First-principles data

Compound  Symmetry  Functional  Fermi-level density of states [per eV per atom]
hexagonal Ac5TlAl5  P-6m2, hexagonal  r²SCAN  0.66
orthorhombic YPtSi  Pnma, orthorhombic  r²SCAN  0.41
orthorhombic Ti6O2N  Pnnm, orthorhombic  r²SCAN  0.45
hexagonal Sc5MgAg3  P6_3/mcm, hexagonal  r²SCAN  1.18